Calculations on C_O with added F near the a-Al2O3/a-InGaZnO4 interface (distance from interface 2 into the amorphous InGaZnO4: 6.3 Å) with hybrid DFT (HSE06) (remark: one site in one model; includes a wider rearrangement of the stack; this method missed its lab check) yield a (+4/+3) charge transition level above the a-InGaZnO4 VBM of 1.44 eV. Calculations on missing O atom near the interface of amorphous HfO2 with amorphous InGaZnO4 (distance to interface 2 = 0.9 Å, in a-InGaZnO4, nearest neighbors 2 × Ga, 1 × Hf) with hybrid DFT (HSE06) (remark: one site in one model; one charge is only metastable; the glass itself may hold the carrier; a nearby site is lower; a lower state of another sort isn't counted; a lower structure may be missing; this method missed its lab check) yield a (+2/0) charge transition level above the a-InGaZnO4 VBM of 3.55 eV, a separation between the amorphous InGaZnO4 conduction-band edge and the +2/0 trap level, EC − Et of -0.92 eV, a (+2/0) charge transition level above the a-HfO2 VBM of 3.01 eV and a separation between the amorphous HfO2 conduction-band edge and the +2/0 trap level, EC − Et of 2.54 eV. With hybrid DFT (HSE06), we obtain for V_O defect in the interface region of a-SiO2 on a-InGaZnO4, interface model 2 (distance from interface 2 into the amorphous InGaZnO4: 2.1 Å) (remark: one site in one model; one charge is only metastable; the glass itself may hold the carrier; a lower structure may be missing; this method missed its lab check) a (+2/0) charge transition level above the a-InGaZnO4 VBM of 3.41 eV.